{"formula": "non-crystalline In-Zn oxide of metal composition In:Zn = 1:1", "case": "O atom (bonded to 3 In and 1 Zn; 3.02 Å from the defect) at interstitial H (charge -1; as a hydroxyl; nearest metals In at 2.6 Å, In at 2.7 Å, In at 2.7 Å, Zn at 2.9 Å and Zn at 3.1 Å)", "xc": "DFT (r2SCAN)", "remark": "not checked against measurements; a learned potential made the glass; metals trap two of the electrons, and in HSE06 such forms are almost never as stable as charge +1; includes a lasting rearrangement of the glass; without the cell's charged background, about 0.2 eV higher per unit of positive charge; with the core hole its sign may differ", "initial-state O 1s core-level binding energy shift relative to the O average in the defect-free film [eV]": 0.58, "initial-state chemical shift of the O 1s XPS binding energy from the same atom's defect-free value [eV]": -0.01}